| Compound | Symmetry | Case | Functional | d$_{min}$(Nb–O), q = -1 [angstrom] | off-center displacement of Nb (charge state -1) [angstrom] |
|---|---|---|---|---|---|
| YAG (Y3Al5O12) | Ia-3d | Nb on Y's site | DD-RSH-CAM | 2.33 | 0.00 |